formula, space group, theory, result
K3CuTe2, R-3c, r2SCAN+rVV10, electron mass (in the ab plane) 0.42 m_e; electron mass (along c) 0.25 m_e
Cs3KSb2O5, Cm, r2SCAN+rVV10, electron mass (at 9° from the normal to the bc plane) 0.58 m_e; electron mass (along b) 1.0 m_e; electron mass (at 9° from c) 5.2 m_e
PdCrO4, C2/c, DFT (r2SCAN), electron mass (at 7° from [101]) 3.6 m_e; electron mass (at 7° from [10−1]) 4.3 m_e; electron mass (along b) 6.0 m_e
Li2MgNpS4, P2/m, DFT (r2SCAN), electron mass (along b) 3.3 m_e
C14H14O7Zn, P2_1, r2SCAN+rVV10, electron mass (along b) 3.2 m_e; electron mass (along a) 4.2 m_e
TlAgRhF6, P312, DFT (r2SCAN), electron mass (in the ab plane) 13 m_e; electron mass (along c) 9.4 m_e
MgNi4O8, R-3m, r2SCAN+U, electron mass (in the ab plane) 1.4 m_e; electron mass (along c) 1.7 m_e
LaAsOSe2, P4/nmm, r2SCAN+rVV10, electron mass (in the ab plane) 0.11 m_e; electron mass (along c) 7.3 m_e
Rb2VF4, I4/mmm, r2SCAN+U, electron mass (in the ab plane) 0.52 m_e; electron mass (along c) 0.55 m_e
GeOSe, P21/c, r2SCAN+rVV10, electron mass (at 2° from c) 0.18 m_e; electron mass (at 2° from the normal to the bc plane) 0.41 m_e; electron mass (along b) 1.7 m_e
NaTl3Ce2S6, C2/m, r2SCAN+rVV10, electron mass (along a) 49 m_e
LiMnNpS4, C2/c, DFT (r2SCAN), electron mass (at 16° from c) 0.37 m_e; electron mass (at 16° from the normal to the bc plane) 1.4 m_e; electron mass (along b) 2.5 m_e
BaHgO2, R-3m, DFT (r2SCAN), electron mass (in the ab plane) 0.87 m_e; electron mass (along c) 0.44 m_e
C8H14O4, P1, r2SCAN+rVV10, electron mass (at 4° from the normal to the ac plane) 5.6 m_e; electron mass (along a) 6.0 m_e; electron mass (at 5° from c) 25 m_e
Tl3TeO3F3, R3m, DFT (r2SCAN), electron mass (in the ab plane) 1.3 m_e; electron mass (along c) 0.49 m_e
thionyl dichloride, P2_1/c, r2SCAN+rVV10, electron mass (along b) 2.8 m_e; electron mass (at 3° from the normal to the bc plane) 3.9 m_e; electron mass (at 3° from c) 16 m_e